Simulation summary

oxygen on a monolayer of V on Tc on V(110) by PET-MAD (a learned potential) -> E_ads(O) at 1/4 ML -6.17 eV, oxygen adsorption energy for the coverage step from 1/4 to 1/2 ML -5.66 eV, adsorption energy of oxygen on increasing the coverage from 1/2 to 1 ML -4.78 eV, O–surface stretching frequency at 1/4 ML 523 1/cm
Si³⁺→O→Ge_Si migration path of P at the (001) Si–SiO2 interface (structure B, Ge at the Si⁴⁺ position, across #10, θ(Si-O-Si) = 138°) by PET-MAD (a learned potential) -> energy difference for the hop (final minus initial) -1.07 eV, migration energy 0.947 eV
O2 on the oxygen-precovered (0001) surface of zirconium (3/4 monolayer O) by r2SCAN (our DFT code) -> energy barrier for O2 dissociation 0.00 eV, E_ads(O2, dissociative) -10.9 eV, φ of the starting surface before O2 is added 3.93 eV
elementary silicon diffusion step along the O–Si⁴⁺–O linkage in model A of the Si(001)–SiO2 boundary with +0.7% applied strain (around site 18, Si–O–Si = 144° and 154°) by HSE06 -> formation energy E_f relative to the atom in bulk crystalline Si 2.84 eV, energy difference for the hop (final minus initial) 1.36 eV, migration energy 2.01 eV
B hopping along O-Si³⁺-O in amorphous SiO2 with an oxygen vacancy (around 60: Si-O-Si 127° and 119°) by r2SCAN (VASP, on a learned potential's structure) -> energy difference for the hop (final minus initial) -0.471 eV, migration energy 1.33 eV
Σ11(113) grain boundary in Cu with C at interstitial site 1 and H at interstitial site 2 by PET-MAD (a learned potential) -> grain boundary segregation energy per defect 0.0676 eV, grain boundary energy per unit area 0.549 J/m^2, volume expansion per unit boundary area 0.755 angstrom
sample 17 of the Si0.5Ge0.5/amorphous Ti0.50(Si,Ge)0.50 junction with Si replaced by Ga at site 1 of plane 1 (neighbour shell of 1 Ti, 1 Ge and 3 Si) by PET-MAD (a learned potential, unrelaxed) -> impurity segregation energy from the bulk -0.297 eV
atomic oxygen on a +1% strained Ag(111) surface by the mean of r2SCAN and BEEF-vdW -> E_ads(O) at 1/4 ML -0.398 eV, oxygen adsorption energy for the coverage step from 1/4 to 1/2 ML 0.54 eV, adsorption energy of oxygen on increasing the coverage from 1/2 to 1 ML 1.56 eV, Φ(1/4 ML) − Φ(clean) 1.17 eV, O–surface stretching frequency at 1/4 ML 355 1/cm, ΔE for exchanging the top two layers in the presence of oxygen 0.00 eV/atom
atomic oxygen on a +2% strained Pt(111) surface by the mean of r2SCAN and BEEF-vdW -> E_ads(O) at 1/4 ML -1.26 eV, oxygen adsorption energy for the coverage step from 1/4 to 1/2 ML -0.796 eV, adsorption energy of oxygen on increasing the coverage from 1/2 to 1 ML 0.249 eV, Φ(1/4 ML) − Φ(clean) 0.16 eV, O–surface stretching frequency at 1/4 ML 434 1/cm, ΔE for exchanging the top two layers in the presence of oxygen 0.00 eV/atom
a Σ5 twist (100) grain boundary in Cu by PET-MAD (a learned potential) -> grain boundary energy per unit area 0.82 J/m^2, volume expansion per unit boundary area 0.289 angstrom
Σ3 (110) twist grain boundary in Mo with S substituted at the loose site and O at the tight site by LDA (SIESTA, on a learned potential's structure, single-ζ) -> specific resistance γ_R 1.031 fΩ m²
Al substituting for Si in plane 4 (site 4, 4 Si neighbors) at the a-Ti0.50Si0.50/Si interface, sample 9 by a tunnelling model on r2SCAN (our DFT code, on VASP's structure) -> log base 10 of the area-specific contact resistance in Ω cm² -9.21
sulfur diffusion step along a linkage running from tin at the Si(I) position through selenium at the O position to germanium at the Si(IV) position at the interface between Si(111) and SiO2 (model C, across 30, 144° Si–O–Si angle) by PET-MAD (a learned potential) -> energy difference for the hop (final minus initial) 0.100 eV, migration energy 0.985 eV
a Σ11(113) grain boundary in Mo with C in hole 2 by LDA (CP2K, unrelaxed, minimal basis) -> specific resistance γ_R 0.5369 fΩ m²
Σ19(331) grain boundary in Cu with substitutional S at the tight site by r2SCAN -> grain boundary segregation energy per defect -0.615 eV, grain boundary energy per unit area 0.208 J/m^2, volume expansion per unit boundary area 1.23 angstrom, specific resistance γ_R 0.9142 fΩ m²
In substituting for Si in plane 3 (site 2, 4 Si neighbors) at the a-Ti0.50Si0.50/Si interface, sample 1 by PET-MAD (a learned potential, unrelaxed) -> impurity segregation energy from the bulk 0.0404 eV
O on Nb(110) exposed to 300 L O2 at 600 K by PET-MAD (a learned potential) -> chemisorption energy of the last oxygen atoms added -4.93 eV, adsorption energy averaged over all adsorbed O atoms -5.46 eV
a (21-30) grain boundary in Ru with C in hole 1 by LDA (Quantum ESPRESSO, on a learned potential's structure) -> grain boundary segregation energy per defect -1.66 eV, grain boundary energy per unit area 1.21 J/m^2
O on Pt–Ir–Pt(111) under +0.6% strain by PET-MAD (a learned potential) -> E_ads(O) at 1/4 ML -2.14 eV, oxygen adsorption energy for the coverage step from 1/4 to 1/2 ML -1.53 eV, adsorption energy of oxygen on increasing the coverage from 1/2 to 1 ML -0.492 eV, O–surface stretching frequency at 1/4 ML 451 1/cm
C-on-Si defect in atomic layer 4 (site 1, next to 4 Si atoms) of the Si/amorphous Ti0.50Si0.50 junction, wide sample 5 by r2SCAN -> volume increase due to the dopant -15.5 Å³, residual energy following removal of the dopant impurity -0.00068 eV, absolute residual volume change after dopant removal 0.25 Å³
the insertion of CHI into H3C-SiH3 by CCSD(T) at the basis limit -> insertion barrier height 11.90 kJ/mol, ΔE_r -362.21 kJ/mol, triplet energy of the inserting species relative to its singlet 21.16 kJ/mol
a Σ7(123) grain boundary in Rh with H in hole 1 and S in hole 3 and H for its roomy atom and P for its tight atom by PET-MAD (a learned potential) -> grain boundary segregation energy per defect -0.925 eV, grain boundary energy per unit area -0.912 J/m^2, volume expansion per unit boundary area 1.38 angstrom
substitutional B on Si site 7 (4 Ti, 2 Ge and 2 Si neighbors) in the amorphous Ti0.33(Si,Ge)0.67 contact layer on Si0.5Ge0.5 (sample 4) by a tunnelling model on HSE06 with spin–orbit coupling -> log base 10 of the area-specific contact resistance in Ω cm² -8.66
a (10-11) grain boundary in Ru with its roomy atom taken out by PET-MAD (a learned potential) -> grain boundary segregation energy per defect 0.332 eV, volume expansion per unit boundary area 0.931 angstrom